DFT results

Compound  Space group  Case  Functional  Remark  Result  expt.
MgSO4  Cmcm  -1.5% biaxial strain in the (001) plane, other dimensions held  HSE06@PBE  -  computed electronic band gap 8.10 eV  -
In2GaBi3S9  -  free-standing 2D crystal  HSEsol  -  computed electronic band gap 2.13 eV  -
nickel monosilicide (NiSi)  Pmmn, no. 59  -2.25% strain along [100], no Poisson relaxation  DFT (PBEsol)  -  near-Fermi-level density of states (DOS, window half-width ≈ 0.2 eV) 0.265 states/eV per atom; mean Fermi velocity ⟨v_F⟩ 5.926 10⁵ m/s; ΔE vs. the undeformed cell 4.163 meV per atom; applied uniaxial stress (σ > 0 for tension) -5.078 GPa  -
titanium orthosilicate (TiSiO4)  Cmmm, no. 65  -  MACE-MPA-0 (machine-learned potential)  -  lowest zone-center optical phonon frequency (negative if imaginary) 174.7 cm⁻¹  -
InGaO3  Cm  -  DFT (PBE)  -  unit-cell parameter a 12.53 angstrom; lattice parameter b 3.226 angstrom; cell length c 6.445 angstrom; density ρ 6.162 g/cm^3; avg. NN distance r_NN 1.977 angstrom; angle between the a and c axes of the conventional cell 105.8 deg  -
SrHgPBr  Pmm2, no. 25  -  r2SCAN+D3(BJ)-ATM  -  volume per atom 30.0 Å³ per atom  -
monoclinic InSe  C2/m  +0.75% uniaxial strain along [010]  PET-OMAD-S+D3(BJ) (machine-learned potential)  -  volume per atom 23.8 Å³ per atom  -
Pt2PdCoSi4  Pm, no. 6  -  DFT (PBE)  -  volume per atom 14.4 Å³ per atom  -
ordered Hf0.5Ti0.5O2  Pmc21, no. 26  (100) biaxial strain, ε = +0.75%  HSE06 hybrid DFT  -  computed electronic band gap 4.33 eV  Hf0.5Ti0.5O2 (orthorhombic, Pbcn): optical gap 3.42 eV (film, annealed, indirect allowed transition, XPS Hf:Ti 0.38:0.62, optical absorption)
Ru3PtPdNi  Pmm2, no. 25  (001) biaxial strain, ε = -1%  rSCAN  -  near-Fermi-level density of states (DOS, window half-width ≈ 0.2 eV) 1.370 states/eV per atom  -
ordered NiGe0.25Si0.75  R3, no. 146  (0001) biaxial strain, ε = +3%  r2SCAN meta-GGA  doubtful  near-Fermi-level density of states (DOS, window half-width ≈ 0.2 eV) 0.333 states/eV per atom  -
ordered Al0.5In0.5  R-3m, no. 166  -  PET-OMat-S (machine-learned potential)  doubtful: it relaxed to a cell whose proportions differ from the given one's by over 8%  θ_D from the mean sound velocity 135.8 K  -
strontium zirconium oxide (SrZrO3)  Imma, no. 74  +1.2% [010]/[001] shear strain  DFT (PBEsol)  -  avg. NN distance r_NN 2.165 angstrom; shortest Zr–neighbor distance in the first coordination shell 2.085 angstrom; longest Zr bond length in the first coordination shell 2.094 angstrom  -
LiSb  P4/mmm, no. 123  -  DFT (PBEsol)  -  incompressibility 44 GPa  -
InAl2N3  P63mc  +1.12% shear strain between [1-100] and [0001]  DFT (PBE)  -  ΔE vs. the undeformed cell 0.349 meV per atom; τ 0.803 GPa  -
CsLiSe2  P63/mmc  -  DFT (PBEsol)  -  formation energy -0.68 eV per atom  -